First-principles data

We ran optB86b-vdW on r2SCAN geometries on K diffusion via vacancies in MoP [P-6m2] (replacing molybdenum, with a molybdenum-site vacancy as its partner) (remark: not checked against measurements; a structure wasn't relaxed in its final electronic state; an upper bound; activation energies built on it missed their lab check) and found that its barrier to migration parallel to the (001) plane is 3.88 eV, its upper bound on the migration barrier for three-dimensional diffusion is 5.44 eV and its E_saddle,max (solute hops) − E_min (solute–vacancy pair) is 0.65 eV. When the reaction Al(N(CH3)2)* → Al* + N(CH3)2* on Al/Rh-terminated RhAl(110) precovered with 4.0 Cl per nm² (1.01 nm² surface supercell) is calculated with r2SCAN+rVV10//rev-vdW-DF2 (remark: the same calculation in rev-vdW-DF2 missed its lab check on clean surfaces' barriers; the barrier may be too high, as the path starts above the reactants' lowest state; the layer rearranges into a higher form than its reference, and a lower one may exist), the barrier height from the adsorbed reactant to the transition state is 1.93 eV and the transition-state energy relative to that on the clean surface, both referenced to the gas phase is 0.83 eV. When a S substitutional on O adjacent to a Zn substitutional on Ga in β-Ga2O3 [C2/m] (defect charge +3, 6-fold Ga site (Ga–O 1.94–2.08 Å) and 4-fold O site (O–Ga 1.87–2.07 Å)) is calculated with DFT-r2SCAN (remark: such values missed their lab check, which had only other elements), the initial-state Ga 2p BE shift vs. the perfect crystal (avg. of 2 atoms, 2.9 Å from defect center) is 1.33 eV, the initial-state shift in Ga 2p core-electron binding energy (ΔCEBE) from its perfect-crystal value, for a single atom 3.2 Å from the defect center is 1.35 eV and the initial-state Ga 2p BE shift vs. the perfect crystal (avg. of 2 atoms, 3.8 Å from defect center) is 1.07 eV. When Pd on Ga's site in zinc-blende GaAs [F-43m] (charge -1, spin 1, about C3v symmetry, nucleus: Pd with 4 As at 2.44 to 2.46 Å, part of the defect and with the most spin) is calculated with DFT-HSE06 (remark: transition-metal guests' couplings missed their lab check; the ground state is unsure; sensitive to the k-mesh; the orbital term is left out, and may be large), the smallest-magnitude principal value of the ¹⁰⁵Pd hyperfine tensor is 23.8 MHz, the intermediate-magnitude principal value of the ¹⁰⁵Pd hyperfine tensor is 23.8 MHz, the largest-magnitude principal value of the ¹⁰⁵Pd hyperfine tensor is 55.3 MHz and the core-polarization part of the isotropic ¹⁰⁵Pd hyperfine coupling is 10.2 MHz.